PtK2C2 (space group P-3m1) by DFT (r2SCAN) => mean K on-site force constant 32 N/m, mean Pt on-site force constant 224 N/m, mean C on-site force constant 512 N/m
RbSO2F (space group P21/m) by DFT (r2SCAN) => mean Rb on-site force constant 33 N/m, mean S on-site force constant 748 N/m, mean O on-site force constant 337 N/m, mean F on-site force constant 79 N/m
Mg2SnSiP4 (space group I-4) by DFT (r2SCAN) => mean Mg on-site force constant 101 N/m, mean Sn on-site force constant 189 N/m, mean Si on-site force constant 235 N/m, mean P on-site force constant 171 N/m
orthorhombic SiP2 (space group Pnma) by r2SCAN+rVV10 => mean Si on-site force constant 254 N/m, mean P on-site force constant 193 N/m
NbSnTiO6 (space group P-31c) by r2SCAN+U => mean Ti on-site force constant 268 N/m, mean Sn on-site force constant 245 N/m, mean Nb on-site force constant 367 N/m, mean O on-site force constant 181 N/m
RuLa3 (space group Pnma) by DFT (r2SCAN) => mean La on-site force constant 56 N/m, mean Ru on-site force constant 36 N/m
Ag6CrF12 (space group R-3) by DFT (r2SCAN) => mean Ag on-site force constant 109 N/m, mean Cr on-site force constant 465 N/m, mean F on-site force constant 79 N/m
La6PtO12 (space group R-3) by DFT (r2SCAN) => mean La on-site force constant 183 N/m, mean Pt on-site force constant 639 N/m, mean O on-site force constant 132 N/m
GaV2C MAX phase by DFT (r2SCAN) => mean V on-site force constant 276 N/m, mean Ga on-site force constant 112 N/m, mean C on-site force constant 306 N/m
beta-La2WO6 (space group P212121) by DFT (r2SCAN) => mean La on-site force constant 182 N/m, mean W on-site force constant 650 N/m, mean O on-site force constant 198 N/m
TeO2 (space group P-1) by r2SCAN+rVV10 => mean Te on-site force constant 377 N/m, mean O on-site force constant 189 N/m
Sr2HoSbO6 (space group P21/c) by DFT (r2SCAN) => mean Sr on-site force constant 105 N/m, mean Ho on-site force constant 282 N/m, mean Sb on-site force constant 596 N/m, mean O on-site force constant 187 N/m